Simulation summary

## Au1 Cu2 Ni1 [R3m]
PET-OMat-S (machine-learned potential) results
remark: without LO-TO splitting
highest zone-center phonon: 258 cm-1

## Cu1 Sn1 Y1 [P6₃mc]
r2SCAN meta-GGA results
density of states within about 0.2 eV of the Fermi level: 0.138 states/eV per atom